DFT results

compound	symmetry	functional	remark	energy of mixing ΔE_mix (reference states: Sr₂HfTiO₆ and Pb₂HfTiO₆, both in space group P4/mmm) [meV per atom]
TiHfPbSrO₆	Pmmm	PBE+U	doubtful: it includes the strain energy of another functional's geometry	-0.573